Compound & Symmetry & Theory & Result & expt. \\
\hline
MnPt4Li3 & Pmmm & MACE-MPA-0 (machine-learned potential) & shear modulus (Hill average) 47.61 GPa; Young's modulus (Hill average) 124.1 GPa; Poisson's ratio (Hill average) 0.303; longitudinal speed of sound in a polycrystal 3.632 km/s; transverse speed of sound in a polycrystal 1.931 km/s; elastic Debye temperature 267.1 K & - \\
orthorhombic Cu12Sn3Sb & Fmm2 & PET-MAD-S 1.6 (machine-learned potential) & shear modulus (Hill average) 36.47 GPa; Young's modulus (Hill average) 98.33 GPa; Poisson's ratio (Hill average) 0.348; longitudinal speed of sound in a polycrystal 4.149 km/s; transverse speed of sound in a polycrystal 2.002 km/s; elastic Debye temperature 277.0 K & - \\
WNi3AlGa & P4mm & PET-OMat-S (machine-learned potential) & shear modulus (Hill average) 54.81 GPa; Young's modulus (Hill average) 149.5 GPa; Poisson's ratio (Hill average) 0.363; longitudinal speed of sound in a polycrystal 5.035 km/s; transverse speed of sound in a polycrystal 2.331 km/s; elastic Debye temperature 336.6 K & - \\
orthorhombic MoPdPt & Cmmm & EAM (force field) & shear modulus (Hill average) 35.40 GPa; Young's modulus (Hill average) 99.56 GPa; Poisson's ratio (Hill average) 0.406; longitudinal speed of sound in a polycrystal 3.959 km/s; transverse speed of sound in a polycrystal 1.574 km/s; elastic Debye temperature 213.4 K & - \\
Hf7Mn2 & C2/m & PET-OMat-S (machine-learned potential) & shear modulus (Hill average) 48.89 GPa; Young's modulus (Hill average) 128.8 GPa; Poisson's ratio (Hill average) 0.317; longitudinal speed of sound in a polycrystal 3.764 km/s; transverse speed of sound in a polycrystal 1.949 km/s; elastic Debye temperature 241.4 K & - \\
ZrNbFe2Ir2Ga2 & P-4m2 & MACE-MPA-0 (machine-learned potential) & shear modulus (Hill average) 53.24 GPa; Young's modulus (Hill average) 145.5 GPa; elastic constant C11 288.9 GPa; elastic constant C12 99.10 GPa; elastic constant C13 169.3 GPa; elastic constant C33 192.2 GPa & - \\
tetragonal AgGaS2 & P-4m2 & r²SCAN & shear modulus (Hill average) 22.18 GPa; Young's modulus (Hill average) 60.12 GPa; elastic constant C11 112.9 GPa; elastic constant C12 31.45 GPa; elastic constant C13 58.85 GPa & AgGaS2 (I-42d): shear modulus 19 GPa, Young's modulus 52 GPa \\
orthorhombic DyPd5Ge2 & Immm & PET-OMat-S (machine-learned potential) & shear modulus (Hill average) 42.47 GPa; Young's modulus (Hill average) 115.1 GPa; Poisson's ratio (Hill average) 0.355; longitudinal speed of sound in a polycrystal 4.344 km/s; transverse speed of sound in a polycrystal 2.059 km/s; elastic Debye temperature 266.1 K & - \\
orthorhombic Ta5V3N8 & Amm2 & MACE-MPA-0 (machine-learned potential) & shear modulus (Hill average) 161.2 GPa; Young's modulus (Hill average) 409.5 GPa; Poisson's ratio (Hill average) 0.270; longitudinal speed of sound in a polycrystal 6.472 km/s; transverse speed of sound in a polycrystal 3.632 km/s; elastic Debye temperature 559.8 K & - \\
tetragonal Ta8In & I4/mmm & MACE-MPA-0 (machine-learned potential) & shear modulus (Hill average) 47.91 GPa; Young's modulus (Hill average) 132.5 GPa; elastic constant C11 224.4 GPa; elastic constant C12 178.6 GPa; elastic constant C13 160.1 GPa; elastic constant C33 242.9 GPa & - \\
tetragonal Hg2MgSTe2 & I-4m2 & optPBE-vdW & shear modulus (Hill average) 10.74 GPa; Young's modulus (Hill average) 29.41 GPa; elastic constant C11 58.67 GPa; elastic constant C12 22.32 GPa; elastic constant C13 32.66 GPa; elastic constant C33 44.39 GPa & - \\
orthorhombic TiNb3P4 & Pmm2 & PET-OMat-S (machine-learned potential) & shear modulus (Hill average) 78.68 GPa; Young's modulus (Hill average) 201.5 GPa; Poisson's ratio (Hill average) 0.280; longitudinal speed of sound in a polycrystal 6.498 km/s; transverse speed of sound in a polycrystal 3.590 km/s; elastic Debye temperature 479.6 K & - \\